Computed values

Formula & Symmetry & Theory & Result \\
\hline
CuTaWO7 & P21 & r2SCAN+rVV10 & largest atomic moment 0.70 μB; magnetisation 0.00 T; lead of parallel spins over the best other order -4 meV per magnetic atom \\
LiTaNb$_2$N$_4$ & Pnnm & DFT-r2SCAN & formation energy -1.38 eV/atom \\